First-principles data

Task: estimate the HSE06 hybrid DFT result for Au2ZnSnSeTe3 [Cm, #8].
Answer: formation energy -0.25 eV per atom